formula & symmetry & case & method & remark & result \\
\hline
4H-SiC & - & (Mg$_\text{Si}$–Mg$_\text{Si}$) defect complex, minimum-energy configuration at every charge state & DFT (r2SCAN) & the spin is unsure; not checked against measurements & P$_{min}$ (q = +1, E$_{F}$ at VBM), lowest principal value of the elastic dipole tensor P$_{ij}$ (P > 0 for expansion) 18.8 eV; intermediate principal value of the force dipole tensor (elastic dipole, positive for dilation of the crystal) in the +1 charge state, E$_{F}$ at the valence band top 21.5 eV; highest elastic dipole principal value for the defect with charge +1, Fermi level at the top of the valence band (expansion positive) 23.0 eV \\
wurtzite AlN & P63mc & Ga on Al's site next to S on N's site, in its lowest form at each charge & hybrid DFT (HSE06) & not checked against measurements & P$_{min}$ (q = +1, E$_{F}$ at VBM), lowest principal value of the elastic dipole tensor P$_{ij}$ (P > 0 for expansion) 14.6 eV; intermediate principal value of the force dipole tensor (elastic dipole, positive for dilation of the crystal) in the +1 charge state, E$_{F}$ at the valence band top 15.3 eV; highest elastic dipole principal value for the defect with charge +1, Fermi level at the top of the valence band (expansion positive) 23.8 eV \\
baddeleyite-type HfO$_{2}$ & - & (Ba$_\text{Hf}$–V$_\text{O}$) defect complex, minimum-energy configuration at every charge state & hybrid DFT (HSE06) & the supercell may bias an open shell's anisotropy; not checked against measurements & P$_{min}$ (q = -1, E$_{F}$ at VBM), lowest principal value of the elastic dipole tensor P$_{ij}$ (P > 0 for expansion) 7.8 eV; intermediate principal value of the force dipole tensor (elastic dipole, positive for dilation of the crystal) in the -1 charge state, E$_{F}$ at the valence band top 17.0 eV; highest elastic dipole principal value for the defect with charge -1, Fermi level at the top of the valence band (expansion positive) 24.5 eV \\
monoclinic ZrO2 & P21/c & Ca on Zr's site next to Cl on O's site, in its lowest form at each charge & hybrid DFT (HSE06) & the supercell may bias an open shell's anisotropy; unreliable, as a carrier is only weakly bound; not checked against measurements & P$_{min}$ (q = -2, E$_{F}$ at VBM), lowest principal value of the elastic dipole tensor P$_{ij}$ (P > 0 for expansion) 5.8 eV; intermediate principal value of the force dipole tensor (elastic dipole, positive for dilation of the crystal) in the -2 charge state, E$_{F}$ at the valence band top 21.0 eV; highest elastic dipole principal value for the defect with charge -2, Fermi level at the top of the valence band (expansion positive) 31.3 eV \\
bixbyite In2O3 & Ia-3 & Mo on In's site next to interstitial F, in its lowest form at each charge & DD-r²SCAN & the supercell may bias an open shell's anisotropy; not checked against measurements & algebraically smallest eigenvalue of P$_{ij}$, the elastic dipole tensor, in the 0 charge state (positive if the crystal expands) -0.8 eV; P$_{2}$ (q = 0), elastic dipole tensor eigenvalue with P$_{1}$ ≤ P$_{2}$ ≤ P$_{3}$ (positive for expansion) 2.6 eV; maximum eigenvalue of the elastic dipole tensor P$_{ij}$ for q = 0 (positive = expansive) 3.1 eV \\
monoclinic Ga$_{2}$O$_{3}$ & - & (Fe$_\text{Ga}$–Mg$_\text{Ga}$) defect complex, minimum-energy configuration at every charge state & DD-r²SCAN & the supercell may bias an open shell's anisotropy; not checked against measurements & P$_{min}$ (q = +1, E$_{F}$ at VBM), lowest principal value of the elastic dipole tensor P$_{ij}$ (P > 0 for expansion) -1.5 eV; intermediate principal value of the force dipole tensor (elastic dipole, positive for dilation of the crystal) in the +1 charge state, E$_{F}$ at the valence band top -0.4 eV; highest elastic dipole principal value for the defect with charge +1, Fermi level at the top of the valence band (expansion positive) 0.3 eV \\
fluorite CaF$_{2}$ & - & (La$_\text{Ca}$–O$_\text{F}$) defect complex, minimum-energy configuration at every charge state & DD-r²SCAN & the supercell may bias an open shell's anisotropy; not checked against measurements & P$_{min}$ (q = +1, E$_{F}$ at VBM), lowest principal value of the elastic dipole tensor P$_{ij}$ (P > 0 for expansion) 4.8 eV; intermediate principal value of the force dipole tensor (elastic dipole, positive for dilation of the crystal) in the +1 charge state, E$_{F}$ at the valence band top 8.9 eV; highest elastic dipole principal value for the defect with charge +1, Fermi level at the top of the valence band (expansion positive) 8.9 eV \\
quartz-type GeO$_{2}$ & - & (Al$_\text{Ge}$–H$_\text{i}$) defect complex, minimum-energy configuration at every charge state & HSEsol & the supercell may bias an open shell's anisotropy; not checked against measurements & P$_{min}$ (q = +1, E$_{F}$ at VBM), lowest principal value of the elastic dipole tensor P$_{ij}$ (P > 0 for expansion) -2.3 eV; intermediate principal value of the force dipole tensor (elastic dipole, positive for dilation of the crystal) in the +1 charge state, E$_{F}$ at the valence band top 0.3 eV; highest elastic dipole principal value for the defect with charge +1, Fermi level at the top of the valence band (expansion positive) 3.1 eV \\
cubic Y$_{2}$O$_{3}$ & Ia$\bar{3}$ & (Ca$_\text{Y}$–F$_\text{O}$) defect complex, minimum-energy configuration at every charge state & hybrid DFT (HSE06) & not checked against measurements & algebraically smallest eigenvalue of P$_{ij}$, the elastic dipole tensor, in the 0 charge state (positive if the crystal expands) 1.8 eV; P$_{2}$ (q = 0), elastic dipole tensor eigenvalue with P$_{1}$ ≤ P$_{2}$ ≤ P$_{3}$ (positive for expansion) 2.6 eV; maximum eigenvalue of the elastic dipole tensor P$_{ij}$ for q = 0 (positive = expansive) 3.1 eV \\
Si-I & - & (Pt$_\text{Si}$–O$_\text{i}$) defect complex, minimum-energy configuration at every charge state & DD-r²SCAN & - & P$_{min}$ (q = +1, E$_{F}$ at VBM), lowest principal value of the elastic dipole tensor P$_{ij}$ (P > 0 for expansion) -0.3 eV; intermediate principal value of the force dipole tensor (elastic dipole, positive for dilation of the crystal) in the +1 charge state, E$_{F}$ at the valence band top 1.5 eV; highest elastic dipole principal value for the defect with charge +1, Fermi level at the top of the valence band (expansion positive) 18.7 eV \\
zinc-blende SiGe & - & interstitial vanadium atom, atomically ordered alloy, minimum-energy site along the migration pathway & hybrid DFT (HSE06) & not checked against measurements & algebraically smallest eigenvalue of P$_{ij}$, the elastic dipole tensor, in the 0 charge state (positive if the crystal expands) 1.2 eV; P$_{2}$ (q = 0), elastic dipole tensor eigenvalue with P$_{1}$ ≤ P$_{2}$ ≤ P$_{3}$ (positive for expansion) 1.2 eV; maximum eigenvalue of the elastic dipole tensor P$_{ij}$ for q = 0 (positive = expansive) 3.3 eV \\
corundum (Al$_{2}$O$_{3}$) & - & (Ca$_\text{Al}$–N$_\text{O}$) defect complex, minimum-energy configuration at every charge state & DFT (r2SCAN) & the supercell may bias an open shell's anisotropy; not checked against measurements & P$_{min}$ (q = -1, E$_{F}$ at VBM), lowest principal value of the elastic dipole tensor P$_{ij}$ (P > 0 for expansion) 12.9 eV; intermediate principal value of the force dipole tensor (elastic dipole, positive for dilation of the crystal) in the -1 charge state, E$_{F}$ at the valence band top 29.2 eV; highest elastic dipole principal value for the defect with charge -1, Fermi level at the top of the valence band (expansion positive) 30.3 eV \\
MgO & Fm-3m & interstitial S, in the lowest form on its migration path & DFT-PBEsol & a rival form or path lies close; not checked against measurements & algebraically smallest eigenvalue of P$_{ij}$, the elastic dipole tensor, in the 0 charge state (positive if the crystal expands) 24.4 eV; P$_{2}$ (q = 0), elastic dipole tensor eigenvalue with P$_{1}$ ≤ P$_{2}$ ≤ P$_{3}$ (positive for expansion) 27.2 eV; maximum eigenvalue of the elastic dipole tensor P$_{ij}$ for q = 0 (positive = expansive) 36.7 eV \\
diamond-cubic Ge & Fd-3m & vacancy of Ge next to interstitial H, in its lowest form at each charge & DD-r²SCAN & - & P$_{min}$ (q = -2, E$_{F}$ at VBM), lowest principal value of the elastic dipole tensor P$_{ij}$ (P > 0 for expansion) -10.1 eV; intermediate principal value of the force dipole tensor (elastic dipole, positive for dilation of the crystal) in the -2 charge state, E$_{F}$ at the valence band top -1.7 eV; highest elastic dipole principal value for the defect with charge -2, Fermi level at the top of the valence band (expansion positive) -0.8 eV \\
zinc-blende InP & - & (C$_\text{P}$–P$_\text{In}$) defect complex, minimum-energy configuration at every charge state & DD-r²SCAN & - & P$_{min}$ (q = -1, E$_{F}$ at VBM), lowest principal value of the elastic dipole tensor P$_{ij}$ (P > 0 for expansion) -12.2 eV; intermediate principal value of the force dipole tensor (elastic dipole, positive for dilation of the crystal) in the -1 charge state, E$_{F}$ at the valence band top -11.6 eV; highest elastic dipole principal value for the defect with charge -1, Fermi level at the top of the valence band (expansion positive) -11.6 eV \\
zinc-blende GaAs & - & point defect Au$_\text{Ga}$, minimum-energy configuration at every charge state & DD-r²SCAN & - & P$_{min}$ (q = -1, E$_{F}$ at VBM), lowest principal value of the elastic dipole tensor P$_{ij}$ (P > 0 for expansion) -1.7 eV; intermediate principal value of the force dipole tensor (elastic dipole, positive for dilation of the crystal) in the -1 charge state, E$_{F}$ at the valence band top 3.8 eV; highest elastic dipole principal value for the defect with charge -1, Fermi level at the top of the valence band (expansion positive) 3.8 eV \\
sinoite (Si$_{2}$N$_{2}$O) & - & (C$_\text{N}$–V$_\text{N}$) defect complex, minimum-energy configuration at every charge state & DFT (r2SCAN) & the supercell may bias an open shell's anisotropy; not checked against measurements & P$_{min}$ (q = -1, E$_{F}$ at VBM), lowest principal value of the elastic dipole tensor P$_{ij}$ (P > 0 for expansion) -9.8 eV; intermediate principal value of the force dipole tensor (elastic dipole, positive for dilation of the crystal) in the -1 charge state, E$_{F}$ at the valence band top 4.6 eV; highest elastic dipole principal value for the defect with charge -1, Fermi level at the top of the valence band (expansion positive) 16.4 eV \\
zinc-blende CdTe & - & (V$_\text{Cd}$–V$_\text{Te}$) defect complex, minimum-energy configuration at every charge state & DD-r²SCAN & not checked against measurements & P$_{min}$ (q = +2, E$_{F}$ at VBM), lowest principal value of the elastic dipole tensor P$_{ij}$ (P > 0 for expansion) 4.0 eV; intermediate principal value of the force dipole tensor (elastic dipole, positive for dilation of the crystal) in the +2 charge state, E$_{F}$ at the valence band top 6.5 eV; highest elastic dipole principal value for the defect with charge +2, Fermi level at the top of the valence band (expansion positive) 9.6 eV \\
zinc-blende ZnS & F-43m & Ag on Zn's site next to Al on Zn's site, in its lowest form at each charge & DD-r²SCAN & not checked against measurements & algebraically smallest eigenvalue of P$_{ij}$, the elastic dipole tensor, in the 0 charge state (positive if the crystal expands) 3.6 eV; P$_{2}$ (q = 0), elastic dipole tensor eigenvalue with P$_{1}$ ≤ P$_{2}$ ≤ P$_{3}$ (positive for expansion) 3.8 eV; maximum eigenvalue of the elastic dipole tensor P$_{ij}$ for q = 0 (positive = expansive) 4.0 eV \\
c-BN & - & (C$_\text{N}$–S$_\text{N}$) defect complex, minimum-energy configuration at every charge state & DD-r²SCAN & not checked against measurements & P$_{min}$ (q = +1, E$_{F}$ at VBM), lowest principal value of the elastic dipole tensor P$_{ij}$ (P > 0 for expansion) 21.6 eV; intermediate principal value of the force dipole tensor (elastic dipole, positive for dilation of the crystal) in the +1 charge state, E$_{F}$ at the valence band top 30.8 eV; highest elastic dipole principal value for the defect with charge +1, Fermi level at the top of the valence band (expansion positive) 32.3 eV \\
CuAu-I ordered InGaAs$_{2}$ & P$\bar{4}$m2 & (Sn$_\text{In}$–V$_\text{In}$) defect complex, ordered alloy, ground-state structure in each charge state & DD-r²SCAN & the spin is unsure; not checked against measurements & algebraically smallest eigenvalue of P$_{ij}$, the elastic dipole tensor, in the 0 charge state (positive if the crystal expands) -12.7 eV; P$_{2}$ (q = 0), elastic dipole tensor eigenvalue with P$_{1}$ ≤ P$_{2}$ ≤ P$_{3}$ (positive for expansion) -8.9 eV; maximum eigenvalue of the elastic dipole tensor P$_{ij}$ for q = 0 (positive = expansive) -4.8 eV \\
ZrSiO$_{4}$ & I4$_{1}$/amd & (Al$_\text{Si}$–P$_\text{Si}$) defect complex, minimum-energy configuration at every charge state & hybrid DFT (HSE06) & the supercell may bias an open shell's anisotropy; not checked against measurements & P$_{min}$ (q = +1, E$_{F}$ at VBM), lowest principal value of the elastic dipole tensor P$_{ij}$ (P > 0 for expansion) 1.3 eV; intermediate principal value of the force dipole tensor (elastic dipole, positive for dilation of the crystal) in the +1 charge state, E$_{F}$ at the valence band top 6.2 eV; highest elastic dipole principal value for the defect with charge +1, Fermi level at the top of the valence band (expansion positive) 8.5 eV \\
rutile SnO$_{2}$ & P4$_{2}$/mnm & point defect Os$_\text{Sn}$, minimum-energy configuration at every charge state & DFT (r2SCAN) & the supercell may bias an open shell's anisotropy; not checked against measurements & algebraically smallest eigenvalue of P$_{ij}$, the elastic dipole tensor, in the 0 charge state (positive if the crystal expands) -5.1 eV; P$_{2}$ (q = 0), elastic dipole tensor eigenvalue with P$_{1}$ ≤ P$_{2}$ ≤ P$_{3}$ (positive for expansion) -4.3 eV; maximum eigenvalue of the elastic dipole tensor P$_{ij}$ for q = 0 (positive = expansive) -1.6 eV \\
C & Fd-3m & Be on C's site next to a vacancy of C, in its lowest form at each charge & DFT (r2SCAN) & - & P$_{min}$ (q = -2, E$_{F}$ at VBM), lowest principal value of the elastic dipole tensor P$_{ij}$ (P > 0 for expansion) -13.2 eV; intermediate principal value of the force dipole tensor (elastic dipole, positive for dilation of the crystal) in the -2 charge state, E$_{F}$ at the valence band top 14.1 eV; highest elastic dipole principal value for the defect with charge -2, Fermi level at the top of the valence band (expansion positive) 14.1 eV \\
HfSiO4 & I41/amd & Ti on Hf's site next to a vacancy of O, in its lowest form at each charge & DFT (r2SCAN) & the supercell may bias an open shell's anisotropy; not checked against measurements & P$_{min}$ (q = +1, E$_{F}$ at VBM), lowest principal value of the elastic dipole tensor P$_{ij}$ (P > 0 for expansion) -8.9 eV; intermediate principal value of the force dipole tensor (elastic dipole, positive for dilation of the crystal) in the +1 charge state, E$_{F}$ at the valence band top -0.6 eV; highest elastic dipole principal value for the defect with charge +1, Fermi level at the top of the valence band (expansion positive) 6.9 eV \\
wurtzite GaN & P6$_{3}$mc & (Mn$_\text{Ga}$–Zn$_\text{Ga}$) defect complex, minimum-energy configuration at every charge state & hybrid DFT (HSE06) & not checked against measurements & algebraically smallest eigenvalue of P$_{ij}$, the elastic dipole tensor, in the 0 charge state (positive if the crystal expands) -1.3 eV; P$_{2}$ (q = 0), elastic dipole tensor eigenvalue with P$_{1}$ ≤ P$_{2}$ ≤ P$_{3}$ (positive for expansion) -0.1 eV; maximum eigenvalue of the elastic dipole tensor P$_{ij}$ for q = 0 (positive = expansive) 5.5 eV \\
rhombohedral LaAlO$_{3}$ & - & point defect Br$_\text{i}$, most stable configuration on the diffusion path & DFT-PBEsol & rough, as the host's stress is far from linear; a rival form or path lies close; not checked against measurements & P$_{min}$ (q = -1, E$_{F}$ at VBM), lowest principal value of the elastic dipole tensor P$_{ij}$ (P > 0 for expansion) 21.1 eV; intermediate principal value of the force dipole tensor (elastic dipole, positive for dilation of the crystal) in the -1 charge state, E$_{F}$ at the valence band top 48.4 eV; highest elastic dipole principal value for the defect with charge -1, Fermi level at the top of the valence band (expansion positive) 50.3 eV \\
rock-salt TaC & - & point defect S$_\text{Ta}$ & DFT-PBEsol & not checked against measurements & lowest eigenvalue of the elastic dipole tensor (positive for lattice expansion) -2.8 eV; intermediate eigenvalue of the elastic dipole tensor (positive for lattice expansion) -2.8 eV; largest eigenvalue of the defect force-dipole tensor (positive when the defect expands the lattice) -0.4 eV \\
HfZrO$_{4}$ & Pc & (Al$_\text{Zr}$–F$_\text{O}$) defect complex, ordered alloy, ground-state structure in each charge state & hybrid DFT (HSE06) & not checked against measurements & algebraically smallest eigenvalue of P$_{ij}$, the elastic dipole tensor, in the 0 charge state (positive if the crystal expands) -8.2 eV; P$_{2}$ (q = 0), elastic dipole tensor eigenvalue with P$_{1}$ ≤ P$_{2}$ ≤ P$_{3}$ (positive for expansion) -3.4 eV; maximum eigenvalue of the elastic dipole tensor P$_{ij}$ for q = 0 (positive = expansive) 3.4 eV \\
β-Si3N4 & P63/m & Fe on Si's site, in its lowest form at each charge & DD-r²SCAN & the spin is unsure; the supercell may bias an open shell's anisotropy; not checked against measurements & algebraically smallest eigenvalue of P$_{ij}$, the elastic dipole tensor, in the 0 charge state (positive if the crystal expands) 11.1 eV; P$_{2}$ (q = 0), elastic dipole tensor eigenvalue with P$_{1}$ ≤ P$_{2}$ ≤ P$_{3}$ (positive for expansion) 11.2 eV; maximum eigenvalue of the elastic dipole tensor P$_{ij}$ for q = 0 (positive = expansive) 16.6 eV \\
wurtzite ZnO & - & point defect Os$_\text{Zn}$, minimum-energy configuration at every charge state & hybrid DFT (HSE06) & not checked against measurements & P$_{min}$ (q = +3, E$_{F}$ at VBM), lowest principal value of the elastic dipole tensor P$_{ij}$ (P > 0 for expansion) 11.8 eV; intermediate principal value of the force dipole tensor (elastic dipole, positive for dilation of the crystal) in the +3 charge state, E$_{F}$ at the valence band top 18.6 eV; highest elastic dipole principal value for the defect with charge +3, Fermi level at the top of the valence band (expansion positive) 18.8 eV \\
zinc-blende GaP & F-43m & Ru on Ga's site, in its lowest form at each charge & hybrid DFT (HSE06) & the spin is unsure; not checked against measurements & P$_{min}$ (q = -1, E$_{F}$ at VBM), lowest principal value of the elastic dipole tensor P$_{ij}$ (P > 0 for expansion) -6.4 eV; intermediate principal value of the force dipole tensor (elastic dipole, positive for dilation of the crystal) in the -1 charge state, E$_{F}$ at the valence band top 0.2 eV; highest elastic dipole principal value for the defect with charge -1, Fermi level at the top of the valence band (expansion positive) 0.2 eV \\